{"formula": "V5Cr", "sg": "#194", "xc": "DFT-r2SCAN", "density of electronic states g(E) within roughly 0.4 eV on either side of the Fermi level [states/eV per atom]": 0.629}
{"formula": "Mg8In", "sg": "#139", "xc": "r²SCAN+D3(BJ)", "density of electronic states g(E) within roughly 0.4 eV on either side of the Fermi level [states/eV per atom]": 0.364}
{"formula": "RuCo2", "sg": "#71", "xc": "r²SCAN+rVV10", "density of electronic states g(E) within roughly 0.4 eV on either side of the Fermi level [states/eV per atom]": 1.300}
{"formula": "NiAl7", "sg": "#225", "xc": "DFT (LDA)", "density of electronic states g(E) within roughly 0.4 eV on either side of the Fermi level [states/eV per atom]": 0.426}
{"formula": "CaY3Si8", "sg": "P-4m2", "case": "neutral Si vacancy (site 3 of 4), 24-atom cell", "xc": "DFT-PBEsol", "density of electronic states g(E) within roughly 0.4 eV on either side of the Fermi level [states/eV per atom]": 0.327}
{"formula": "Au2Al", "sg": "#36", "xc": "AM05", "density of electronic states g(E) within roughly 0.4 eV on either side of the Fermi level [states/eV per atom]": 0.192}
{"formula": "Ru7B3", "sg": "#186", "case": "substitutional P on the B site, 16.7% P substitution", "xc": "HSE12s", "density of electronic states g(E) within roughly 0.4 eV on either side of the Fermi level [states/eV per atom]": 0.680}
{"formula": "Ta4Mo3Ir", "sg": "Pmmm", "case": "neutral Ir vacancy, 32-atom cell", "xc": "DFT-PBEsol", "density of electronic states g(E) within roughly 0.4 eV on either side of the Fermi level [states/eV per atom]": 0.607}
{"formula": "LaPdAgSn2", "sg": "P4/nmm", "case": "neutral Sn vacancy (4-fold site), 30-atom cell", "xc": "DFT-HSE06", "density of electronic states g(E) within roughly 0.4 eV on either side of the Fermi level [states/eV per atom]": 0.377}
{"formula": "HfTaSe2Te2", "sg": "#8", "case": "substitutional Cr on the Ta site, 25% Cr substitution", "xc": "vdW-DF", "density of electronic states g(E) within roughly 0.4 eV on either side of the Fermi level [states/eV per atom]": 0.390, "near-EF spin polarization [%]": 0.64, "total spin magnetic moment of the cell [μ_B]": 2.762, "maximum local spin moment [μ_B]": 2.896}
{"formula": "Pt10Se15STe4", "sg": "#1", "xc": "vdW-DF2", "density of electronic states g(E) within roughly 0.4 eV on either side of the Fermi level [states/eV per atom]": 0.290}
{"formula": "Co6NiCu5", "sg": "#6", "xc": "GAM", "density of electronic states g(E) within roughly 0.4 eV on either side of the Fermi level [states/eV per atom]": 1.040, "near-EF spin polarization [%]": -72.50, "maximum local spin moment [μ_B]": 1.849}